[RPBE ΔSCF on r2SCAN+rVV10 geometries] bare Cu(111), surface Cu atom (bonded to 9 Cu, and to Br of the adsorbate; level with the adsorbate-free surface's top heavy atom; one of 6 alike) beside reacted Br2 (split into 2 × Br (on Cu)), coverage 1.14 per nm² (remark: other products may be lower): core-level Cu 2p3/2 binding energy (from the Fermi level, calibrated to one measured line) = 932.62 eV, core-level Cu 2p3/2 binding-energy shift (relative to the substrate's own line) = -0.19 eV